Simulation summary

According to HSE06 (partly with r2SCAN force constants) + T-matrix and Boltzmann transport, the O_i defect in 3C-SiC (F-43m) (neutral) (remark: the same calculation in r2SCAN missed its lab check; from a small supercell, whose images affect the defect strongly; rough, as an atom is too loosely held to be harmonic) has a lattice thermal conductivity at 300 K for a defect concentration of 1 × 10¹⁷ cm⁻³ of 540 W m-1 K-1, a κ_L at 300 K with 1 × 10¹⁸ defects/cm³ of 532 W m-1 K-1, a lattice thermal conductivity (LTC) with 1 × 10^19 defects/cm^3 at T = 300 K of 466 W m-1 K-1, a κ_L at 300 K with 1 × 10²⁰ defects/cm³ of 267 W m-1 K-1 and a lattice part of the thermal conductivity at 300 K with 1 × 10²¹ defects per cm³ of 86.3 W m-1 K-1.